DFT results

Compound; Case; Theory; Remark; Quadrupole coupling C_Q of ¹⁷O [MHz]
InGaZnO4 (amorphous); "O atom (bonded to 1 In, 1 Ga and 2 Zn; 3.32 Å from the defect) at an O vacancy (charge 0; the missing O was bonded to 3 In and 1 Ga; nearest metals Ga at 1.4 Å, In at 1.9 Å, In at 2.2 Å, In at 2.6 Å and Ga at 3.4 Å)"; LAK on r²SCAN geometries; "such values missed their lab check; a learned potential made the glass"; -2.68